Simulation summary

With transition-state theory on RPBE//r2SCAN+rVV10, we obtain for the reaction O-H* + Si3H8 → O-SiH2(SiH3)* + SiH4 (first ligand exchange) on OH-terminated amorphous SiO2 (4.1 OH nm⁻²) (1.45 nm² cell) (remark: r2SCAN+rVV10 missed its lab check on barriers; one patch of a glass that a learned potential made) a log10 reaction rate (s⁻¹ per free site, from the gas, 1 Torr, 100 °C) of -28.9, a log10 reaction rate (s⁻¹ per free site, from the gas, 1 Torr, 200 °C) of -22.9, a log10 reaction rate (s⁻¹ per free site, from the gas, 1 Torr, 300 °C) of -18.9 and a log10 reaction rate (s⁻¹ per free site, from the gas, 1 Torr, 400 °C) of -16.1.

Calculations on the reaction CH3(g) + H* → CH4(g) (abstraction by a radical) at a surface Ge atom on H-covered Ge(001)-2×1 (2.56 nm² cell) with transition-state theory on HSE06-D3(BJ)//r2SCAN+rVV10 with a CCSD(T) cluster correction (remark: r2SCAN+rVV10 missed its lab check on barriers) yield a base-10 logarithm of the per-site rate (s⁻¹, per free site) of barrier crossing from the gas at 1 Torr and 300 °C of 3.8, a base-10 logarithm of the per-site rate (s⁻¹, per free site) of barrier crossing from the gas at 1 Torr and 400 °C of 3.9 and a base-10 logarithm of the per-site rate (s⁻¹, per free site) of barrier crossing from the gas at 1 Torr and 500 °C of 4.0.

With transition-state theory on rev-vdW-DF2//r2SCAN+rVV10, we obtain for the reaction O-AlEt2* + H2O → O-AlEt(OH)* + C2H6 (co-reactant's ligand exchange; following O-H* + AlEt3 → O-AlEt2* + C2H6; the grafted Al is bonded to one O and one OH of the surface) on hydroxylated monoclinic HfO2(-111), with 2.3 terminal OH and 2.3 bridging OH per nm² (1.31 nm² cell) (remark: r2SCAN+rVV10 missed its lab check on barriers; a higher saddle may lie on the way; the barrier may be largely the molecule's release from another site) a log10 reaction rate (s⁻¹ per free site, from the gas, 1 Torr, 300 °C) of 4.5, a log10 reaction rate (s⁻¹ per free site, from the gas, 1 Torr, 400 °C) of 4.2, a log10 surface reaction rate constant (s⁻¹, from the adsorbed state, 100 °C) of 0.3, a log10 surface reaction rate constant (s⁻¹, from the adsorbed state, 200 °C) of 3.0, a log10 surface reaction rate constant (s⁻¹, from the adsorbed state, 300 °C) of 4.7 and a log10 surface reaction rate constant (s⁻¹, from the adsorbed state, 400 °C) of 5.9.

With transition-state theory on RPBE//r2SCAN+rVV10, we obtain for the reaction NH3(g) → NH2* + H* (dissociative adsorption) at the two atoms of the upper terrace's last dimer (bare Si and bare Si) on clean Si(001)-(2×1) surface with rebonded SB step edges (4.73 nm² cell) (remark: r2SCAN+rVV10 missed its lab check on barriers; the steps were kept buckled, though a level form with spins is lower in some methods) a base-10 logarithm of the per-site rate (s⁻¹, per free site) of barrier crossing from the gas at 1 Torr and 600 °C of 2.7, a base-10 logarithm of the per-site rate (s⁻¹, per free site) of barrier crossing from the gas at 1 Torr and 800 °C of 2.7, a base-10 logarithm of the per-site rate (s⁻¹, per free site) of barrier crossing from the gas at 1 Torr and 1000 °C of 2.7, a log10 k_ads→TS (k in s⁻¹) at 400 °C of 6.1, a log10 k_ads→TS (k in s⁻¹) at 600 °C of 7.6 and a log10 k_ads→TS (k in s⁻¹) at 800 °C of 8.6.

Calculations on the reaction N-H* + SiH3Me → N-SiH2Me* + H2 (first ligand exchange) on β-Si3N4(0001) (NH2: 6.0/nm², NH: 6.0/nm²) (1.50 nm² cell) with transition-state theory on HSE06-D3(BJ)//r2SCAN+rVV10 with a CCSD(T) cluster correction (remark: r2SCAN+rVV10 missed its lab check on barriers) yield a log10 reaction rate (s⁻¹ per free site, from the gas, 1 Torr, 100 °C) of -14.5, a log10 reaction rate (s⁻¹ per free site, from the gas, 1 Torr, 200 °C) of -11.0, a log10 reaction rate (s⁻¹ per free site, from the gas, 1 Torr, 300 °C) of -8.8, a log10 reaction rate (s⁻¹ per free site, from the gas, 1 Torr, 400 °C) of -7.1, a log10 surface reaction rate constant (s⁻¹, from the adsorbed state, 100 °C) of -8.8 and a log10 surface reaction rate constant (s⁻¹, from the adsorbed state, 200 °C) of -4.6.